* amine-functionalized monoclinic HfO2(001) bearing 3.8 bridging NH2 and 3.8 bridging OH groups per square nanometer, surface Hf atom (bonded to 5 O, and to 2 O of the adsorbate; 1.3 Å below the adsorbate-free surface's top heavy atom) beside reacted CO2 (turned into CH2NO2 (with NH2 from the slab, on Hf)), adsorption density 0.95 nm⁻²: HSE06 ΔSCF on r²SCAN+rVV10 geometries (remark: its lab check passed, but had no case like this; the surface is metastable, as it has a lower form; its calibration, in a metal, may not carry over; other products may be lower; less sure for a transition metal in a compound) E_B(Hf 4f7/2) (adsorbate-free surface E_vac = 0, calibrated to one experimental line) 20.77 eV